Crystal, Space group, Case, Functional, Remark, Electron band mass [mₑ]
Mg₃Cd₃Te₅Se, Cm, -, DFT (PBE), -, 0.13
Al₄P₂AsSb, R3m, -, DFT-LDA, doubtful: the gap is so narrow that the bands may be inverted, 0.34
TiSiC₂, P6₃mc, -, DFT (PBE), -, 0.36
AlB₅O, C2/m, -, DFT (PBEsol), -, 0.37
SrCaZr₂Nb₄O₁₆, C2, -, WC, -, 1.19
2H-MoTe₂, P6₃/mmc, "2D form, 2-layer", DFT-LDA, -, 0.54
1T-SnSe₂, P3̄m1, "2D form, 4-layer", r2SCAN+D3(BJ), -, 0.32
Mg2Cd6S3Se5, Cm, -, DFT (PBE), -, 0.11
Ca₂ZrTiO₆, I4/m, -, DFT (PBE), doubtful, 1.00
In₂SeS, P3m1, "2D form, 2-layer", DFT-LDA, -, 0.17
TlAg₃Se₂, C2/m, -, r2SCAN meta-GGA, -, 0.33
SnGe₃Si₈, P1, -, DFT (PBE), doubtful, 0.26
InAlGa2O6, R3, -, DFT (PBE), -, 0.24
WSSe, P3̄m1, -, WC, -, 0.49
CrPS₄, C2/m, "2D form, number of layers: 1", rev-vdW-DF2, -, 1.07
HfGeSi₄N₈, Pm, -, DFT (PBE), -, 0.63
ScSbSe₂Te, R3m, -, DFT (PBE), -, 0.55
double perovskite Ba₂LiReO₆, -, -, r2SCAN meta-GGA, -, 1.07
Na₃PSe₄, P4̄2₁c, -, revPBE, -, 0.62
HgZn₃TeSe₃, Cm, -, r2SCAN meta-GGA, -, 0.09
GaBP₂, R3m, -, r2SCAN meta-GGA, -, 0.31
1T-HfS₂, P3̄m1, "2D form, 3-layer", rev-vdW-DF2, -, 0.43
ZrBr₄, P2/c, -, DFT-LDA, doubtful, 2.56
HfGeO₄, P2/c, -, DFT (PBE), -, 0.53